We ran r²SCAN on CuIrAsO6 (space group P-31c) (remark: has imaginary modes) and found that its most imaginary phonon frequency is -60 cm-1. We ran r²SCAN+rVV10 on caesium sulfide (space group P63/mmc, #194) (remark: has imaginary modes) and found that its most imaginary phonon frequency is -29 cm-1, its highest phonon frequency is 216 cm-1 and its highest longitudinal phonon frequency at gamma is 216 cm-1. When strontium iridium fluoride (SrIrF6) (space group R-3, #148) is calculated with r²SCAN (remark: has imaginary modes), the most imaginary phonon frequency is -30 cm-1, the highest phonon frequency is 633 cm-1 and the highest longitudinal phonon frequency at gamma is 633 cm-1. When barium strontium uranium oxide (BaSr4U3O14) (space group Cmce, #64) is calculated with r²SCAN (remark: has imaginary modes), the most imaginary phonon frequency is -45 cm-1 and the highest phonon frequency is 766 cm-1. When Ca4Al6WO16 (space group I-4) is calculated with r²SCAN (remark: has imaginary modes), the most imaginary phonon frequency is -30 cm-1, the highest phonon frequency is 976 cm-1 and the highest longitudinal phonon frequency at gamma is 976 cm-1. We ran r²SCAN on lithium magnesium ruthenium hydride (LiMg4Ru2H13) (space group P63/mmc, #194) (remark: has imaginary modes) and found that its most imaginary phonon frequency is -175 cm-1 and its highest phonon frequency is 2024 cm-1. When rubidium copper bromide (RbCu2Br3) (space group Cmcm, #63) is calculated with r²SCAN+rVV10 (remark: has imaginary modes), the most imaginary phonon frequency is -11 cm-1, the highest phonon frequency is 222 cm-1 and the highest longitudinal phonon frequency at gamma is 222 cm-1. We ran r²SCAN on Ba2PtInO6 (space group R-3m) (remark: has imaginary modes) and found that its most imaginary phonon frequency is -126 cm-1. When PbBiO(AsO4) (space group C2/m, #12) is calculated with r²SCAN (remark: has imaginary modes), the most imaginary phonon frequency is -54 cm-1, the highest phonon frequency is 877 cm-1 and the highest longitudinal phonon frequency at gamma is 877 cm-1. We ran r²SCAN on aluminum tin sulfide (Al2SnS4) (space group Cccm, #66) (remark: has imaginary modes) and found that its most imaginary phonon frequency is -66 cm-1, its highest phonon frequency is 519 cm-1 and its highest longitudinal phonon frequency at gamma is 512 cm-1. When bismuth gallium chromium oxide (Bi2Ga2Cr2O9) (space group Pbam, #55) is calculated with r²SCAN+U (remark: has imaginary modes), the most imaginary phonon frequency is -43 cm-1, the highest phonon frequency is 874 cm-1 and the highest longitudinal phonon frequency at gamma is 874 cm-1. When Mn(CO3)(SO4) (space group P21/m, #11) is calculated with r²SCAN+U+rVV10 (remark: has imaginary modes), the most imaginary phonon frequency is -83 cm-1, the highest phonon frequency is 1782 cm-1 and the highest longitudinal phonon frequency at gamma is 1770 cm-1. When Rb2Mo(IO3)6 (space group R-3, #148) is calculated with r²SCAN (remark: has imaginary modes), the most imaginary phonon frequency is -117 cm-1, the highest phonon frequency is 835 cm-1 and the highest longitudinal phonon frequency at gamma is 835 cm-1. We ran r²SCAN on ZrNb3(PO4)6 (space group R3, #146) (remark: has imaginary modes) and found that its most imaginary phonon frequency is -201 cm-1. We ran r²SCAN on pyrochlore scandium pyrogermanate (remark: has imaginary modes) and found that its most imaginary phonon frequency is -23 cm-1 and its highest phonon frequency is 871 cm-1. We ran r²SCAN+rVV10 on borcarite Ca4Mg[B4O6(OH)6](CO3)2 (remark: has imaginary modes) and found that its most imaginary phonon frequency is -635 cm-1 and its highest phonon frequency is 3863 cm-1.